Computed values

Q: What does a mean-field microkinetic model on optB88-vdW//rev-vdW-DF2 (worse than guessing on published processes) give for thermal ALD of rhodium on Rh(100) with Rh(CH$_{2}$CHCH$_{2}$)$_{3}$ as the precursor, followed by O$_{3}$ and then H$_{2}$ (doses: 10 Pa for 2 s then 100 Pa for 10 s then 100 Pa for 10 s, with 5 s purges) (remark: this model missed its lab check; the precursor already loosens a ligand as it lands; the model has no sink for the precursor's carbon, so any that stays limits growth; saturation is unsure, as dense layers rebuild the surface)?
A: The lowest temperature of the ALD window (scanned from 50 to 400 °C) is 50 °C.